Calculated properties

With r2SCAN meta-GGA, we obtain for hexagonal CClMgSc in #186 a phonon frequency ω of the strongest Raman-active mode with ω > 50 cm⁻¹ of 410 cm⁻¹, a differential Raman cross-section per unit volume of the most intense peak above 50 cm⁻¹ of 776.8 10⁻⁹ per cm and steradian, a combined scattering efficiency of all Raman peaks above 50 cm⁻¹ (longitudinal optical phonons omitted) of 1815.9 10⁻⁹ per cm and steradian, a fraction of the total integrated Raman intensity in the strongest peak of 43 % and a highest zone-centre vibrational wavenumber excluding the longitudinal-optical (LO) shift of 596 cm⁻¹.